Computed values

According to DFT-PBEsol, the (11-20) surface plane of BiPd (P6₃/mmc) (10.7-Å-thick slab) has a surface energy of 0.85 J/m2.